Calculations on La2SSe2 [P-6m2] (-1.2% biaxial strain in the (10-10) plane) with HSE06@PBE yield a calculated direct band gap of 2.420 eV.
Calculations on GaB3N2As2 [Pmm2] (at p = 2 GPa) with HSEsol yield a calculated direct band gap of 1.594 eV.